At the r²SCAN level, a (101)-oriented surface of Ru$_2$CoAl$_3$ (space group P4/mmm) (t$_{film}$ = 13.9 Å) (remark: doubtful: it includes the strain energy of another functional's geometry) shows a surface energy per unit area of 2.75 J/m². According to PBEsol+DMFT, Y$_{\mathrm{La}}$ in rhombohedral LaNiO$_3$ (substitution level 1/8) has a maximum long-time d-shell magnetic moment in the paramagnetic phase of 0.639 Bohr magnetons and an instantaneous d-shell moment (maximum over sites) of 1.377 Bohr magnetons. At the r²SCAN level, Sc2Ni6Si (space group P-3m1) shows a DOS within ~0.2 eV of E$_F$ of 0.533 states/eV per atom. According to EAM (force field), PdPt$_2$Al (space group P4/mmm) has a Θ$_D$ (elastic) of 274.2 K. According to r²SCAN, BaAg2VSe2S2 (space group C2) (remark: doubtful: it includes the strain energy of another functional's geometry) has an energy relative to the composition-weighted average of BaAg$_2$VS$_4$ and BaAg$_2$VSe$_4$ in their I222 forms of 4.381 meV per atom. According to EAM (force field), a (100)-oriented surface of WCoNi$_2$ (space group I4/mmm) (t$_{film}$ = 3.5 Å) has a surface energy per unit area of 2.21 J/m². At the r²SCAN level, YScAsTe (space group R3m) shows a DOS within ~0.2 eV of E$_F$ of 0.529 states/eV per atom and a mean magnitude of the group velocity on the Fermi surface of 3.602 10⁵ m/s. According to r²SCAN, As$_{\mathrm{O}}$ (5-fold site) in orthorhombic perovskite lanthanum vanadite (substitution level 1/24) (remark: not the ground state) has a DOS within ~0.4 eV of E$_F$ of 0.237 states/eV per atom, a spin polarization around the Fermi energy of 99.90 %, a total magnetic moment per cell of 15 Bohr magnetons and a largest on-site spin moment of 1.596 Bohr magnetons. According to vdW-DF2, In$_{\mathrm{Si}}$ in SrPdAuSi$_2$ (space group I-4m2) (substitution level 1/10) has a DOS within ~0.4 eV of E$_F$ of 0.462 states/eV per atom. At the HSE level, Cl$_{\mathrm{Se}}$ in a sheet of tin diselenide (substitution level 1/24) shows a calculated maximum bandgap in the neighbourhood of the Fermi energy of 1.394 eV and a calculated gap between the highest occupied and lowest unoccupied levels of 0.000 eV. At the WC level, V$_{\mathrm{Ba}}^{×}$ in BaCaLa$_2$Rh (space group P4/mmm) (supercell size: 30 atoms, reference: pure elements) (remark: doubtful: it includes the strain energy of another functional's geometry) shows a formation energy of 1.62 eV. According to GGA-PBEsol, Pd$_{\mathrm{Ca}}$ in brownmillerite dicalcium aluminate (with 12.5% palladium) has a total magnetic moment per cell of 2 Bohr magnetons and a largest on-site spin moment of 1.192 Bohr magnetons. According to r²SCAN, Ga$_{\mathrm{Ir}}^{×}$ in BaCaIrGa (space group R3m) (supercell size: 28 atoms, reference: pure elements) has a formation energy of 0.37 eV. According to GGA-PBEsol, Sc$_2$S (space group P6$_3$/mmc) has a V/N of 20.1 Å³/atom. According to BEEF-vdW, V substituting for Se in β-InSe (space group P63/mmc) (1 in 16) (remark: doubtful) has a substitutional energy of 4.00 eV. According to r²SCAN+rVV10, V$_{\mathrm{Fe}}^{×}$ (site 1 of 2) in Ta$_4$CrFe$_3$ (space group P4/mmm) (32-atom supercell) has a DOS within ~0.4 eV of E$_F$ of 0.743 states/eV per atom, a spin polarization around the Fermi energy of 23.86 %, a total magnetic moment per cell of 10.34 Bohr magnetons and a largest on-site spin moment of 1.664 Bohr magnetons.